DFT results

| formula | case | functional | remark | log10 of the site-normalised net rate (s⁻¹) at 150 °C, parallel reactions not considered | log10 of the site-normalised net rate (s⁻¹) at 250 °C, parallel reactions not considered | log10 of the site-normalised net rate (s⁻¹) at 350 °C, parallel reactions not considered |
|---|---|---|---|---|---|---|
| clean Mo(110) | reaction Mo(CO)6 → Mo(CO)5* + CO* at a full inhibitor layer of trimethoxy(propyl)silane (bound by Si(nPr)(OMe)3 → SiC5H13O2* + CH2O* + ½ H2; 2.0 per nm²), 1.54 nm² slab cell, gas phase at 10 Pa | transition-state theory on rev-vdW-DF2//r2SCAN+rVV10 | not checked against measurements; from a constrained structure, not a true saddle; other bonds change too; the inhibitors move aside, over an unknown barrier; the top may be a constrained point on the way into the layer; with estimated vibrations | -8.3 | -6.8 | -5.8 |